When the gas-phase reaction MoO2Br2 + Si(OCH3)(OSiH3)3 → MoO(OSi(OSiH3)3)(CH3O)Br2 (second reactant: a molecular model of a methoxy group; surface modeled: silica) is calculated with PBE0-D3(BJ)//ωB97X-D3(BJ) (remark: not checked against measurements), the reaction enthalpy ΔHr (298 K) is -61.6 kJ mol⁻¹.
When the •Si≡C3 defect near the SiO2/4H-SiC(1-100) interface (0.4 Å into the 4H-SiC from interface 2, Fermi level at the VBM of 4H-SiC, against H2 molecules) is calculated with DFT-r2SCAN (remark: one site in one model; a nearby site is lower; a lower state of another sort isn't counted; not checked against measurements), the E_form(q = 0) with respect to the H-passivated site is 1.46 eV.
We ran r2SCAN+rVV10 on the 180° domain wall on (010) in polar orthorhombic (Pca21) HfO2 (with the tetragonal pattern kept and the polar layers shifted by half a cell, strained across the polar axis by 0% along a and -3% along b) (remark: not checked against measurements) and found that its calculated band gap (of a single domain, on the supercell's k-mesh) is 4.93 eV, its calculated band gap (with the walls, on the supercell's k-mesh) is 4.88 eV, its valence band edge relative to the single-domain value is 0.07 eV and its conduction-band edge shift relative to a single domain is 0.02 eV.
When a C atom (bonded to H and 2 C; one of 3 alike) of gaseous tris(acetylacetonato)cobalt (Co(acac)3) (one molecule in free space) is calculated with r2SCAN on r2SCAN+rVV10 geometries, the ground-state Bader charge of C is 0.03 e and the Bader charge on core-ionised C, counting the hole's positive charge is -1.28 e.
We ran r2SCAN+rVV10//rev-vdW-DF2 on the SiCl adlayer on the Si-terminated (10-11) surface of hexagonal MoSi2 (periodic surface cell of 1.07 square nanometres) (remark: not checked against measurements) and found that its coverage-dependent average formation energy per adsorbate, θ = 8.4 nm⁻², relative to SiH4, HCl and H2 in the gas phase is -1.33 eV, its coverage-dependent average formation energy per adsorbate, θ = 9.4 nm⁻², relative to SiH4, HCl and H2 in the gas phase is -1.16 eV and its coverage-dependent average formation energy per adsorbate, θ = 10.3 nm⁻², relative to SiH4, HCl and H2 in the gas phase is -1.01 eV.
When Pt(CH3)2(cod) adsorbed on Si-terminated PtSi(011) (axes b < a < c) (cod: 1,5-cyclooctadiene) is calculated with optB88-vdW//rev-vdW-DF2 (remark: the same calculation in rev-vdW-DF2 missed its lab check on binding energies), the harmonic free energy of adsorption at 10 Pa and 200 °C is -0.68 eV, the harmonic free energy of adsorption at 10 Pa and 300 °C is -0.38 eV and the harmonic free energy of adsorption at 10 Pa and 400 °C is -0.09 eV.
We ran harmonic transition-state theory on optB88-vdW//rev-vdW-DF2 on CH2NH2(ads) → CH2(ads) + NH2(ads) on Al-terminated theta-CuAl2(001) (remark: the same calculation in rev-vdW-DF2 missed its lab check on barriers) and found that its log₁₀ of the forward rate constant kf (s⁻¹) at 200 °C is 1.6, its log₁₀ of the forward rate constant kf (s⁻¹) at 300 °C is 3.8, its log₁₀ of the forward rate constant kf (s⁻¹) at 400 °C is 5.3 and its 300 °C reverse rate constant per site at unit coverages, log10(k/s⁻¹) is -8.7.
When the band of the skeletal bend at CH bonded to two C and Hf (mixed with the bend of CH bonded to two C and Hf; 2 modes per cell) at the reacting site after the step N-H* + Hf(MeCp)2Me(OMe) → N-Hf(MeCp)2(OMe)* + CH4 on β-Si3N4(0001) with 6.0 NH2/nm² and 6.0 NH/nm² (slab model with a cell area of 1.5 nm²) is calculated with rev-vdW-DF2 (remark: not checked against measurements; the product may have lower forms), the out-of-plane IR intensity per cell is 48 km/mol.
We ran HSE06 on r2SCAN geometries on ZnO (P63mc) with Sn on 2.78% of the Zn sites (1.2×10²¹ cm⁻³) (periodic array of neutral dopants, at the undoped r2SCAN lattice, no spin-orbit coupling) (remark: not checked against measurements) and found that its calculated host bandgap before doping is 2.514 eV and its calculated occupied–unoccupied gap of the doped cell on the sampled k-grid is 1.144 eV.
We ran PBEsol at r2SCAN's lattice on F_C-Ga_Si in 4H-silicon carbide (P6_3mc) (4H polytype, charge state 0, point group Cs) and found that its fluorine–silicon bond distance in the defect center is 1.671 Å.
We ran r2SCAN+rVV10 on an inhibitor layer of acetic acid (bound by AcOH → C2H3O2* + ½ H2) on bare Cu(111) slab (1.48 nm² periodic slab model) (remark: this method missed its lab check on layers' densities and losses) and found that its reaction energy per added molecule from 0 to 0.7 per nm² is -0.81 eV, its reaction energy per added molecule from 0.7 to 1.3 per nm² is -0.88 eV, its reaction energy per added molecule from 1.3 to 2 per nm² is -0.97 eV, its reaction energy per added molecule from 2 to 2.7 per nm² is -0.80 eV, its reaction energy per added molecule from 2.7 to 4 per nm² is -0.95 eV and its reaction energy per added molecule from 4 to 4.7 per nm² is -0.93 eV.
When a C atom (bonded to H, 2 C and Mg; one of 5 alike) of intact adsorbed MgCp2 on Ru(0001) surface with a 1/4 ML p(2×2) oxygen adlayer in hcp hollow sites (adsorbed at a surface density of 0.99 × 10¹⁴ per cm²) is calculated with RPBE ΔSCF on r2SCAN+rVV10 geometries (remark: not checked against measurements; partly dissociated, with a bond stretched by over 18%), the core-level C 1s binding-energy shift (relative to C bonded to H, 2 C and Mg in gaseous MgCp2, after adding the adsorbate-free surface's work function) is -0.69 eV.
We ran DFT-r2SCAN on an O atom (bonded to 1 In and 3 Zn at 1.92 to 2.14 Å) in amorphous In-Zn oxide (In:Zn = 2:1) (defect-free, quenched sample 2) (remark: such values missed their lab check; a learned potential made the glass) and found that its ¹⁷O quadrupolar coupling constant C_Q is 1.37 MHz and its asymmetry ηQ of the quadrupole coupling tensor is 0.37.
We ran DFT-r2SCAN on a Ga atom (with a share of the trapped electrons; neighbours O at 1.87, 1.91 and 1.97 Å; nearest metal Ga at 2.54 Å; 3.46 Å from the defect) at interstitial H (charge -1; as a hydroxyl; nearest metals Ga at 2.4 Å, In at 2.7 Å, In at 2.8 Å, Ga at 3.1 Å and Zn at 3.4 Å) in amorphous mixed oxide of indium, gallium and zinc in the atomic proportions 1:3:2 (remark: a learned potential made the glass; metals trap two of the electrons, and in HSE06 such forms are almost never as stable as charge +1) and found that its increase in s-electron count within the atomic sphere relative to the same atom without the defect is 0.10.
When the reaction H* + H* → H2(g) (recombinative desorption; both atoms leave one Ge atom) with both atoms from the first of two neighbouring top atoms that aren't dimerised (GeH-H and GeH-H) on H-covered Si(001)-2×1, with its top two layers of Ge (2.36 nm² simulation cell) is calculated with ωB97M-V//r2SCAN+rVV10 with a CCSD(T) cluster correction (remark: r2SCAN+rVV10 missed its lab check on barriers), the activation barrier is 1.82 eV and the reverse activation energy from the adsorbed products is 0.56 eV.
When Pca2₁ Hf0.5Zr0.5O2 with 6.25% Sc on cation sites, compensated by vacancies on 1.56% of O sites ((001)-oriented film at +3% epitaxial strain, biaxial, one Hf15Zr15Sc2O63 special quasirandom structure, uniform switching through the t-phase) is calculated with r2SCAN+rVV10 (remark: not checked against measurements; the tetragonal structure is no minimum here, so the path may pass by others), the energy of the polarization-reversed state with respect to the starting state, for a fixed dopant arrangement is 7.0 meV per formula unit and the switched charge density along c divided by two (Ps) is 38.5 μC/cm2.
We ran r2SCAN+rVV10 on the reaction Al(hfac)2* + F* → Al vacancy + AlF(hfac)2(g) at a top Al atom (originally bonded to 4 F and 2 O) on amorphous AlOF (in a rebuilt form of the surface, 1.39 nm² cell) (remark: not checked against measurements; a state may be metastable; one site of one small amorphous model) and found that its desorption energy of the etching product is 4.27 eV.
We ran PBEsol ΔSCF on r2SCAN+rVV10 geometries on a C atom (in C7H19HfN2O; bonded to 3 H and N; 3.1 Å above the adsorbate-free surface's top heavy atom) of the adsorbed product of the step O-Hf(NEtMe)3* + MeOH → O-Hf(NEtMe)2(OMe)* + HNEtMe (earlier: Hf(NEtMe)4 binds at O-H and loses NEtMe as HNEtMe) on α-cristobalite SiO2(101) with 4.9 single silanols per nm² (coverage 0.61 per nm²) (remark: its lab check passed, but had no case like this; the product may have lower forms) and found that its C 1s binding energy (referenced to the vacuum level of the adsorbate-free surface, calibrated to one measured line) is 291.06 eV.
We ran DFT-r2SCAN on an additional aluminum atom in the amorphous Al2O3 matrix (net charge +3, Fermi energy at midgap, cell average over ground-state sites) (remark: not checked against measurements; a learned potential made the glass) and found that its solution energy with bulk aluminum as the reference state is -2.01 eV and its incorporation energy relative to an isolated Al atom is -5.60 eV.
We ran r2SCAN+rVV10//rev-vdW-DF2 on bond scission in SiCl2I* yielding SiClI* + Cl* on Si-terminated HfSi(210) (axes chosen so that b < c < a) (remark: not checked against measurements) and found that its energy change of the surface reaction, each species adsorbed on its own is -0.34 eV.
When the initial uptake of RuO4 after the inhibitor thiophene (100 Pa; a layer with a one-molecule gap in each cell wherever it stays) on bare TiN(100) vs. amorphous SiO2 (4.1 OH nm⁻²) (under 10 Pa of precursor) is calculated with transition-state theory on optB88-vdW//r2SCAN+rVV10 (no better than guessing on published processes) (remark: r2SCAN+rVV10 missed its lab check on sticking probabilities; first steps on ideal surfaces, not a film's selectivity; one patch of a glass that a learned potential made; the limits are for a further step that takes 1 s or no time; the slab has a lower form; this approach missed its lab check on selectivity), the lower bound on log₁₀(r_TiN(100)/r_SiO2) at 150 °C is 10.1, the lower bound on log₁₀(r_TiN(100)/r_SiO2) at 250 °C is 9.0, the lower bound on log₁₀(r_TiN(100)/r_SiO2) at 350 °C is 8.2, the upper bound of the log10 uptake-rate ratio of TiN(100) to SiO2 at 150 °C is 22.2, the upper bound of the log10 uptake-rate ratio of TiN(100) to SiO2 at 250 °C is 21.1 and the upper bound of the log10 uptake-rate ratio of TiN(100) to SiO2 at 350 °C is 20.3.
We ran DFT-PBEsol on interstitial B at the coincidence interface of Al3Sc(111) with Ti(0001) (one solute atom per 0.87 nm², matched at 1:4 surface cells, rotated by 0°, Ti strained by -1.6% and -1.6%) (remark: the same calculation in r2SCAN missed its lab check; an idealized interface, with no sites tried inside the Ti; a lower, rearranged form isn't counted; the conductor would break within itself first) and found that its free-surface minus interface segregation energy per solute atom (Rice-Wang, negative = embrittling), with the solute on the Ti fracture surface is -0.74 eV.
We ran RPBE-D3//r2SCAN+rVV10 on AlCl3 adsorbed on a bare InAs(110) slab (molecularly adsorbed at 0.64 per nm²) (remark: the same calculation in r2SCAN+rVV10 missed its lab check; counts from the monomer, though the vapour can be largely dimers) and found that its binding energy to the surface (negative if bound) is -1.81 eV.
We ran DFT-r2SCAN on indium-doped Si3Ge (P-4m2) containing 3.8×10²⁰ cm⁻³ of substitutional In_Si (1.04% of that sublattice) (ordered alloy, periodic array of neutral dopants, site beside 2 Si and 2 Ge, at the undoped r2SCAN lattice, site symmetry mm2, no spin-orbit coupling) (remark: not checked against measurements; another form is close in energy, and other methods may prefer it) and found that its energy of the conduction valley at 0.33 of the way from Γ to Z relative to the band edge (undoped host) is 0.189 eV and its change on doping in the energy of the conduction valley at 0.33 of the way from Γ to Z relative to the band edge is 0.004 eV.
When MoNCl3* + H* → MoNCl2* + HCl* on the Mo/N-terminated β-Mo2N(001) surface is calculated with r2SCAN+rVV10//rev-vdW-DF2 (remark: this method puts whole depositions too far uphill), the energy change of the surface reaction, each species adsorbed on its own is 2.29 eV.
When the point defect Fe_i in wurtzite aluminum nitride is calculated with DFT-r2SCAN, the minimum Fe–N interatomic distance in charge state +3 is 2.01 Å, the minimum Fe–N interatomic distance in charge state +2 is 2.08 Å, the minimum Fe–N interatomic distance in charge state +1 is 2.05 Å, the minimum Fe–N interatomic distance in charge state 0 is 2.03 Å and the minimum Fe–N interatomic distance in charge state -1 is 1.88 Å.
When the (31-44) twin boundary in hexagonal close-packed hafnium is calculated with r2SCAN + Landauer transport (remark: this method missed its lab check), the AR is 2.30 fΩ m², the mean electron reflectivity is 54.7 % and the area-normalized Landauer conductance is 0.2381 ×10¹⁵ S/m².
We ran optB88-vdW//rev-vdW-DF2 on cyclo[C(CCH)CCHCHCHCH] adsorbed on Mo(110) precovered with 10.7 O per nm² (periodic surface cell of 1.12 square nanometres) (remark: the same calculation in rev-vdW-DF2 missed its lab check on clean surfaces; the layer rearranges into a higher form than its reference, and a lower one may exist; the layer has a lower arrangement that the search missed) and found that its ΔE_form (ref. CH4(g) and H2(g)) is 8.11 eV and its shift in adsorption energy vs. the clean surface (positive if weaker) is 1.66 eV.
We ran r2SCAN-D4//ωB97X-D3(BJ) on bond breaking in a free MnS molecule to give neutral Mn and S atoms (remark: not checked against measurements) and found that its bond dissociation energy D_0 is 3.77 eV.
When a free-standing (111) film of 5 cation layers cut from polar orthorhombic (Pca21) ZrO2 (polar axis c, with 4 × (O added as a peroxide) on each face per 46 Å² cell) is calculated with r2SCAN+rVV10 (remark: not checked against measurements), the mean d(M–O_3c) at the P⁻ surface is 2.09 Å, the mean Bader charge on O atoms coordinated to 3 cations on the negatively poled surface is -1.31 e, the mean d(M–O_4c) at the P⁻ surface is 2.22 Å, the mean Bader charge on O atoms coordinated to 4 cations on the negatively poled surface is -1.33 e, the mean bond length of peroxide O bound to 2 cations (at the polarization's negative face) is 2.20 Å and the mean Bader charge of peroxide O bound to 2 cations (at the polarization's negative face) is -0.63 e.
When the gas-phase dissociative electron attachment e⁻ + C6F14 → n-C4F9⁻ + C2F5 (parent molecule: perfluorohexane) is calculated with B2GP-PLYP-D3(BJ)//ωB97X-D3(BJ) (remark: not checked against measurements), the thermochemical threshold at 0 K is 1.53 eV.
When the surface step CH3CC(O)CCHCHC* + O* → CH2CC(O)CCHCHC* + OH* on the (111) face of iridium is calculated with rev-vdW-DF2 (remark: this method missed its lab check), the activation barrier with respect to the separately adsorbed reactants is 1.22 eV.